Simulation summary

## H at the Σ7 (321)[-111] symmetric tilt grain boundary in bcc W, 1.06 solute atoms per nm²
DFT (r2SCAN) results
remark: this method missed its lab check
most negative segregation energy among the sites, from the most stable site in bulk W (negative = attractive): -1.01 eV